First-principles data

Task: estimate the RPBE on r2SCAN geometries result for dissolved Li in OsAl in Pm-3m (rich limits set by the pure elements or spontaneous vacancies, ignoring other compounds) (remark: the same calculation in r2SCAN missed its lab check; this route is in doubt).
Answer: equilibrium activation energy of diffusion by Os vacancies, from its most stable site (Os-rich) 3.76 eV, equilibrium activation energy of diffusion by Al vacancies, from its most stable site (Os-rich) 5.98 eV, equilibrium activation energy of diffusion by Os vacancies, from its most stable site (Al-rich) 3.04 eV and equilibrium activation energy of diffusion by Al vacancies, from its most stable site (Al-rich) 8.15 eV